formula, space group, method, energy of mixing from SnSi4 and CSi4 in the Imm2 structure [meV/atom]
SnCSi8, Cm, r2SCAN meta-GGA, 72.49